Simulation summary

α-cristobalite SiO2(101) slab bearing 4.9 single silanols (≡Si-OH) per square nanometer of surface, band of the antisymmetric Ir-C stretch of CH bonded to two C and Ir (mixed with the skeletal bend at CH bonded to two C and Ir; one mode per cell) at the reacting site after the step O-H* + Ir(MeCp)(chd) → O-Ir(chd)* + MeCpH (chd = 1,3-cyclohexadiene), slab model with a cell area of 1.6 nm² | rev-vdW-DF2 (remark: such values missed their lab check in r2SCAN+rVV10; the product may have lower forms) | harmonic wavenumber: 453 cm-1